DFT results

crystal	symmetry	case	theory	remark	result
tetragonal Ba3 N2 Ni1 O1	P4/mmm, no. 123	Vac_Ba⁰ (6-fold site), 28-atom cell	r²SCAN+rVV10	-	net μ_spin per cell 6 μ_B; largest local spin magnetic moment μ_spin 1.006 μ_B
hexagonal YGaO₃	P6₃cm, no. 185	Cd_Ga, 1 in 6	DFT (LDA)	-	net μ_spin per cell 1 μ_B; largest local spin magnetic moment μ_spin 0.190 μ_B
K2IrBr6	C2/m	neutral Br-on-Ir antisite, 36-atom cell	hybrid DFT (HSE06)	doubtful	net μ_spin per cell 2 μ_B
rhombohedral Fe1 Li1 O3	R-3, no. 148	Mn_Fe, 1 in 8	PBEsol+SOC	-	net μ_spin per cell 1 μ_B; largest local spin magnetic moment μ_spin 2.116 μ_B; largest orbital moment magnitude on any atom 0.077 μ_B
paratellurite (tellurium dioxide)	-	P_O, 6.25% P	DFT (r2SCAN)	-	net μ_spin per cell 1 μ_B; largest local spin magnetic moment μ_spin 0.476 μ_B
orthorhombic yttrium fluoroselenide	Pnma, no. 62	Hᵢ⁰, 24-atom cell	DFT (r2SCAN)	-	net μ_spin per cell 1 μ_B; largest local spin magnetic moment μ_spin 0.201 μ_B
trigonal B1 Ga3 N3 P1	P3m1, no. 156	Vac_P⁰, 32-atom cell	r²SCAN+D4	-	net μ_spin per cell 1 μ_B; largest local spin magnetic moment μ_spin 0.152 μ_B
orthorhombic sodium triniobate	Ibam, no. 72	W_Nb (8-fold site), 1 in 6	MGGAC	-	net μ_spin per cell 1.001 μ_B; largest local spin magnetic moment μ_spin 0.676 μ_B
orthorhombic selenium monosulfide	P2₁2₁2₁, no. 19	P_S (site 2 of 2), 1 in 16	vdW-DF-C09	-	net μ_spin per cell 0.998 μ_B; largest local spin magnetic moment μ_spin 0.396 μ_B
Y2FeZnC	P4/mmm	neutral Y-on-Zn antisite, 30-atom cell	GAM	doubtful	net μ_spin per cell 2.135 μ_B
trigonal Cd4 Hg2 Se3 Te3	P3m1, no. 156	Au_Hg (next to 1 Se and 3 Te), 1 in 6	optB88-vdW	doubtful	net μ_spin per cell 0.201 μ_B; largest local spin magnetic moment μ_spin 0.032 μ_B
Mg1 Mo1 O6 Te1	-	Ta_Mo in a sheet, 1 in 4	DFT (PBEsol)	doubtful: the cell isn't fully relaxed	net μ_spin per cell 0.997 μ_B; largest local spin magnetic moment μ_spin 0.212 μ_B
rhombohedral B2 Eu3 O6	R-3c, no. 167	Vac_B⁰, 44-atom cell	DFT (PBEsol)	-	net μ_spin per cell 81 μ_B; largest local spin magnetic moment μ_spin 6.613 μ_B
rhombohedral Hf1 O6 Si1 Sn2	R3, no. 146	Vac_Hf⁰, 40-atom cell	hybrid DFT (HSE06)	doubtful	net μ_spin per cell 2 μ_B; largest local spin magnetic moment μ_spin 0.269 μ_B
PtN2	Pa-3	Nb substituting for Pt, 1 in 8	DFT (PBEsol)	-	net μ_spin per cell 0.999 μ_B; largest local spin magnetic moment μ_spin 0.635 μ_B
monoclinic Ag1 Au1 O4 Sr2	C2/m, no. 12	Ag_Sr⁰, 24-atom cell	hybrid DFT (HSE06)	doubtful	net μ_spin per cell 1 μ_B